- triclinic C16H10CuN12 (space group P-1): r²SCAN+rVV10 hull distance 301 meV/atom, energy of cohesion 5.19 eV atom⁻¹, D_calc 1.77 g/cm3
- monoclinic CuSe6Ta2 (space group C2/m): r²SCAN+rVV10 N(E_F) 0.45 per eV per atom
- Sr2YbSbBr3 (space group P4/mmm), 121Sb Mössbauer spectrum: r²SCAN+rVV10 Sb isomer shift relative to InSb 1.71 mm/s, eQV_zz(Sb) -2.05 mm/s, zz component of the Sb electric-field-gradient tensor in its principal axis system 4.67 ×10²¹ V/m², antimony electric field gradient (EFG) asymmetry parameter 0.00
- Pt3Cu8 (space group C2/m): r2SCAN ρλ along the worst axis 13.4 ×10⁻¹⁶ Ω m²